Simulation summary

Sn2Sb3O10 in C2/m was studied in r2SCAN, where its average distance from Sn to its 6 nearest neighbors equals 2.108 Å.
Within PBEsol, SnSi3O8 in Immm is found to have an average distance from Sn to its 6 nearest neighbors of 1.998 Å.
SnHf3O8 in P2 was studied in HSE06, where its average distance from Sn to its 6 nearest neighbors equals 2.071 Å and its average distance from Hf to its 6 nearest neighbors equals 2.083 Å.
Ti8Ge4AlSnPb2 in C2/m was studied in r2SCAN, where its average distance from Sn to its 6 nearest neighbors equals 2.901 Å and its average distance from Al to its 6 nearest neighbors equals 2.877 Å.
Within r2SCAN, SnGa2Ba2GeSb6 in Pm is found to have an average distance from Sn to its 6 nearest neighbors of 3.195 Å and an average distance from Ge to its 6 nearest neighbors of 3.107 Å.
SnNbLi4F12 in C2/m was studied in r2SCAN, where its average distance from Sn to its 6 nearest neighbors equals 1.987 Å and its average distance from Nb to its 6 nearest neighbors equals 1.991 Å.
Sn5Se5S in C2/m was studied in r2SCAN, where its average distance from Sn to its 6 nearest neighbors equals 2.906 Å.
Within r2SCAN, PbSnGe10S2Se10 in Cm is found to have an average distance from Sn to its 6 nearest neighbors of 3.028 Å and an average distance from Pb to its 6 nearest neighbors of 3.044 Å.
Sn4PbHgSe6 in C2/m was studied in r2SCAN, where its average distance from Sn to its 6 nearest neighbors equals 2.992 Å and its average distance from Pb to its 6 nearest neighbors equals 3.053 Å.
Sn3CdPbTe5 in Cm was studied in r2SCAN, where its average distance from Sn to its 6 nearest neighbors equals 3.183 Å and its average distance from Cd to its 6 nearest neighbors equals 3.113 Å.
PbSnSr4S6 in C2 was studied in r2SCAN, where its average distance from Sn to its 6 nearest neighbors equals 2.978 Å and its average distance from Pb to its 6 nearest neighbors equals 3.026 Å.
Within r2SCAN+D3(BJ), Sn3ZrS8 in Cm is found to have an average distance from Sn to its 6 nearest neighbors of 2.570 Å and an average distance from Zr to its 6 nearest neighbors of 2.574 Å.